Calculated properties

| Compound | Space group | Case | Functional | Remark | A_iso(¹⁸¹Ta) [MHz] |
|---|---|---|---|---|---|
| monoclinic HfO2 | - | Si-Ta pair (Si_Hf–Ta_Hf), charge 0, spin 1/2, about C1 symmetry, nucleus: Ta with 7 O at 1.97 to 2.24 Å, part of the defect, 4.0 Å from the atom with the most spin | PBEsol on HSE06 geometries | transition-metal guests' couplings missed their lab check; the PAW potential made test molecules' isotropic parts too large; the isotropic part lacks core polarization | -14.6 |
| monoclinic ZrO2 | P21/c | La on Zr's site next to Ta on Zr's site, charge +1, spin 1/2, about C1 symmetry, nucleus: Ta with 7 O at 1.90 to 2.33 Å, part of the defect, 2.12 Å from the atom with the most spin | PBEsol on HSE06 geometries | transition-metal guests' couplings missed their lab check; a lower, rearranged state exists; the PAW potential made test molecules' isotropic parts too large; the isotropic part lacks core polarization | -51.9 |